First-principles data

Sn2ZrHfPb4O12 (space group Amm2) by AM05 (remark: doubtful: it includes the strain energy of another functional's geometry) -> Pb2ZrSnO6–Pb2HfSnO6 mixing energy (Pmm2 endmembers as reference) 0.161 meV/atom